- Mo0.25W0.75Te2 on WSeS: r2SCAN+rVV10 interlayer binding energy 17.59 meV/Å², interfacial distance 3.632 Å, dipole-induced potential step at the interface -0.095 eV
- Er$_3$Si$_5$ on a 3C-SiC (001) substrate: DFT-r2SCAN interfacial energy per unit area (γ$_{int}$) 1.82 J m-2
- LaNb on amorphous ZrO2: DFT-r2SCAN (remark: a learned potential made the glass) workfunction of the detached gate metal 2.783 eV, rigid work of separation 3.370 J m-2
- Fm-3m Co (100) on a F-43m ZnS (100) substrate: r2SCAN+rVV10 (remark: this method failed a lab check: work of separation) work of separation (WoS) 2.06 J m-2
- Cd0.8125Mg0.1875Se/InAs0.6875Sb0.3125 on InAs(110): HSE06 + spin-orbit coupling band offset VBM(Cd$_{0.8125}$Mg$_{0.1875}$Se) − VBM(InAs$_{0.6875}$Sb$_{0.3125}$) -1.407 eV, calculated energy gap of Cd$_{0.8125}$Mg$_{0.1875}$Se 1.739 eV, calculated energy gap of InAs$_{0.6875}$Sb$_{0.3125}$ 0.079 eV
- I-42d MgSiAs$_2$ (101)/I-42d AgAlS$_2$ (101) stack, coincidence cell 3: r2SCAN+rVV10 with HSE06 band edges (remark: this method missed its lab check) band offset VBM(MgSiAs$_2$) − VBM(AgAlS$_2$) 0.62 eV, band offset CBM(MgSiAs$_2$) − CBM(AgAlS$_2$) -0.81 eV
- R3m InSe (0001) on a Pnma SrV$_2$O$_6$ (001) substrate: r2SCAN+rVV10 work of separation (WoS) 0.25 J m-2, minimum interfacial distance 3.11 Å, interfacial dipole shift 0.05 eV
- Ia-3 Lu2O3(110) on Ia-3 Sc2O3(110): r2SCAN+rVV10 work of separation (WoS) 3.51 J m-2, minimum interfacial distance 2.11 Å, interfacial dipole shift -0.69 eV
- Pm-3m TiIr$_3$ (110) on an I4$_1$/amd ScVO$_4$ (101) substrate: r2SCAN+rVV10 (remark: this method failed a lab check: work of separation) work of separation (WoS) 1.65 J m-2
- I-42d CuInTe2(001) on F-43m AgI(100), fit 2: r2SCAN+rVV10 (remark: not checked against measurements) band offset VBM(CuInTe$_2$) − VBM(AgI) 0.53 eV, band offset CBM(CuInTe$_2$) − CBM(AgI) -0.74 eV
- P2$_1$/c Pt$_5$Se$_4$ (001) on a P4/mbm Ta$_3$B$_2$ (100) substrate: r2SCAN+rVV10 work of separation (WoS) 3.17 J m-2, minimum interfacial distance 2.00 Å, interfacial contact potential 1.74 eV
- Pbcn W$_2$C (101) on a F-43m TbNiSb (110) substrate: r2SCAN+rVV10 minimum interfacial distance 1.93 Å, interfacial dipole shift 0.84 eV
- InP/In$_{0.625}$Al$_{0.375}$As$_{0.875}$P$_{0.125}$ interface, pseudomorphic on InP(110): HSE06 + spin-orbit coupling band offset CBM(In$_{0.625}$Al$_{0.375}$As$_{0.875}$P$_{0.125}$) − CBM(InP) 0.115 eV, band offset VBM(InP) − VBM(In$_{0.625}$Al$_{0.375}$As$_{0.875}$P$_{0.125}$) -0.234 eV, calculated energy gap of InP 1.384 eV, calculated energy gap of In$_{0.625}$Al$_{0.375}$As$_{0.875}$P$_{0.125}$ 1.266 eV
- TiSb$_2$ on a Ge (001) substrate: r2SCAN with HSE06 band edges (remark: this method failed its lab check) n-type barrier height 0.68 eV, p-type barrier height -0.02 eV
- MoIr$_3$ on an InGaAs$_2$ (110) substrate: DFT-r2SCAN interfacial energy per unit area (γ$_{int}$) 1.21 J m-2
- P6$_3$/mmc Hf$_2$S (10-12) on P2/c ScTaO$_4$ (11-1): r2SCAN+rVV10 with HSE06 band edges (remark: this method failed a lab check: a barrier's change between two metals on one substrate) n-type barrier height 0.80 eV, p-type barrier height 4.99 eV
- Mn replacing Al, Ga or In at the interface of In$_{0.5}$Al$_{0.5}$P grown on (001) In$_{0.5}$Ga$_{0.5}$P, 1.55×10¹⁴ atoms/cm²: DFT-HSE06 E$_{rel}$ (Ga site, In$_{0.5}$Ga$_{0.5}$P interior, main interface site = 0) -0.01 eV, energy on the Ga site in the fourth atomic layer of In$_{0.5}$Ga$_{0.5}$P relative to the main interface site 0.00 eV, solute energy relative to the main interface site (substituted for Ga, second atomic layer on the In$_{0.5}$Ga$_{0.5}$P side) 0.01 eV, E$_{rel}$ (Al site, In$_{0.5}$Al$_{0.5}$P interior, main interface site = 0) 0.08 eV
- Pnma PtSi (101) on a P6/mmm YSi$_2$ (10-11) substrate: r2SCAN+rVV10 work of separation (WoS) 2.15 J m-2, minimum interfacial distance 2.36 Å, interfacial contact potential 1.00 eV
- Sr$_{0.5}$Pb$_{0.5}$Ti$_{0.75}$Ge$_{0.25}$O$_3$/KTaO$_3$ interface, pseudomorphic on SrTiO$_3$(001): a dielectric-dependent hybrid + spin-orbit coupling (remark: this method failed a lab check: barrier for electrons) band offset CBM(KTaO$_3$) − CBM(Sr$_{0.5}$Pb$_{0.5}$Ti$_{0.75}$Ge$_{0.25}$O$_3$) -0.076 eV
- In$_{0.75}$Ga$_{0.25}$As$_{0.5}$Sb$_{0.5}$/In$_{0.6875}$Ga$_{0.3125}$As$_{0.125}$Sb$_{0.875}$ interface, pseudomorphic on InAs$_{0.625}$Sb$_{0.375}$(001): HSE06 + spin-orbit coupling band offset CBM(In$_{0.6875}$Ga$_{0.3125}$As$_{0.125}$Sb$_{0.875}$) − CBM(In$_{0.75}$Ga$_{0.25}$As$_{0.5}$Sb$_{0.5}$) 0.276 eV, band offset VBM(In$_{0.75}$Ga$_{0.25}$As$_{0.5}$Sb$_{0.5}$) − VBM(In$_{0.6875}$Ga$_{0.3125}$As$_{0.125}$Sb$_{0.875}$) -0.226 eV, calculated energy gap of In$_{0.75}$Ga$_{0.25}$As$_{0.5}$Sb$_{0.5}$ 0.066 eV, calculated energy gap of In$_{0.6875}$Ga$_{0.3125}$As$_{0.125}$Sb$_{0.875}$ 0.116 eV
- ZrSe$_3$ monolayer/TiSe$_2$ interface: r2SCAN+rVV10 with HSE06 band edges (remark: this method failed a lab check: a barrier's change between two contacts, against spectra) n-type barrier height 0.825 eV, p-type barrier height 0.399 eV
- Pnma Pt$_2$Ge$_3$ (100) on a Pnma Ru$_4$Si$_3$ (001) substrate: r2SCAN+rVV10 work of separation (WoS) 3.13 J m-2, minimum interfacial distance 2.36 Å, interfacial contact potential 0.20 eV
- BaTiO$_3$/YInO$_3$ interface, pseudomorphic on PrScO$_3$(001): a dielectric-dependent hybrid + spin-orbit coupling (remark: this method failed a lab check: barrier for electrons) band offset CBM(YInO$_3$) − CBM(BaTiO$_3$) 1.329 eV
- SiO$_2$(amorphous)/HfO$_2$(largely crystalline) with a layer of 75% Pm–25% Sn mixed oxide: DFT-r2SCAN (remark: a learned potential made the glass) V$_{th}$ shift -0.425 V, extra thickness 2.654 Å, excess energy per cation over the crystalline oxide -0.037 eV